DFT results

compound, system, method, remark, result
"In-Ga-Zn oxide (amorphous, 1:4:1 metal atomic ratio)", "O atom (neighbours Ga at 1.98 Å (which has 5 O), Zn at 1.98 Å (4 O), Zn at 2.01 Å (4 O), In at 2.31 Å (5 O); 2.42 Å from the defect) at an O vacancy with one H 4.3 Å away (charge 0; as H on metal; the missing O was bonded to 3 Ga; the metals nearest to the vacant site are Ga at 1.7 Å, Zn at 2.0 Å, In at 2.1 Å, Ga at 3.1 Å and Zn at 3.4 Å)", r²SCAN, a learned potential made the glass; this form is never the stable one in HSE06, net s spin on the atom (in its PAW sphere) 0.004 electrons; net p spin on the atom (in its PAW sphere) 0.044 electrons
amorphous InGaZnO4, "Ga atom (neighbours O at 1.79, 1.84 and 1.85 Å; nearest metal Zn at 2.97 Å; 2.17 Å from the defect) at an O vacancy holding one H (charge 0; as H on metal; the missing O was bonded to 2 Ga and 2 Zn; nearest metals Zn at 1.7 Å, Zn at 2.0 Å, Ga at 2.2 Å, Ga at 2.4 Å and Zn at 3.4 Å)", LAK on r2SCAN geometries, a learned potential made the glass; this form is never the stable one in HSE06, net s spin on the atom (in its PAW sphere) 0.035 electrons; net p spin on the atom (in its PAW sphere) 0.071 electrons; net d spin on the atom (in its PAW sphere) 0.019 electrons
amorphous In-Ga-Zn oxide (In:Ga:Zn = 1:2:1), "Zn atom (neighbours O at 2.01, 2.04 and 2.13 Å; H at 1.76 Å; nearest metal Ga at 2.69 Å; 1.72 Å from the defect) at an O vacancy holding one H (charge 0; as H on metal; the missing O was bonded to 2 Ga and 1 Zn; nearest metals Zn at 1.7 Å, Ga at 1.9 Å, Ga at 1.9 Å, Ga at 3.1 Å and Zn at 3.3 Å)", HSE06 on r2SCAN geometries, a learned potential made the glass; it may ionize in a larger cell; this form is never the stable one in HSE06, net s spin on the atom (in its PAW sphere) 0.035 electrons; net p spin on the atom (in its PAW sphere) 0.032 electrons; net d spin on the atom (in its PAW sphere) 0.015 electrons